With HSE06 on r2SCAN geometries, we obtain for an O atom (bonded to 1 Ga and 2 Zn; 2.77 Å from the defect) at an O vacancy with one H 2.6 Å away (charge -1; as H on metal; the missing O was bonded to 2 In and 2 Zn; the metals nearest to the vacant site are In at 1.6 Å, In at 1.9 Å, Zn at 2.6 Å, Zn at 2.7 Å and Zn at 2.9 Å) in amorphous In-Ga-Zn oxide (In:Ga:Zn = 5:1:6) (remark: such values missed their lab check; a learned potential made the glass; it may ionize in a larger cell; metals trap two of the electrons, and in HSE06 such forms are almost never as stable as charge +1) a ¹⁷O quadrupolar coupling constant C_Q of 3.78 MHz.